First-principles data

crystal & symmetry & method & remark & result \\
\hline
ordered Sn0.5Ge0.5Se2 & C2 & hybrid DFT (HSE06) & without LO-TO splitting & top optical phonon 290 cm-1 \\
2H-tungsten(IV) telluride & - & vdW-DF-cx & - & lowest optical phonon at the zone centre (negative if imaginary) 27.02 cm⁻¹ \\
vulcanite CuTe & Pmmn & optPBE-vdW & - & mean Fermi velocity 6.877 10⁵ m/s \\
L12 Cu3Pt & - & DFT (LDA) & - & density of states within about 0.4 eV of the Fermi level 0.482 states/eV per atom \\
ZnCd4S4Se & R3m & DFT (PBEsol) & - & mean electron mass 0.11 m_e \\
Zn2TaMg & Fm-3m & MACE-MPA-0 (machine-learned potential) & - & bulk modulus 90 GPa \\
InCu2Ni & P4/mmm & PET-OMat-S (machine-learned potential) & - & elastic constant C44 63.09 GPa; Poisson's ratio (Hill average) 0.345; longitudinal speed of sound in a polycrystal 4.574 km/s; transverse speed of sound in a polycrystal 2.227 km/s; elastic Debye temperature 310.9 K \\
CdV2Cl6 & C2/m & r²SCAN+D3(BJ) & not the ground state; doubtful & hole mass (harmonic mean over directions) 5.489 m_e \\